Q: What does PBEsol give for SrHfO3 (space group R3m) (remark: without LO-TO splitting)?
A: The highest-frequency Γ mode without LO–TO splitting is 598 1/cm.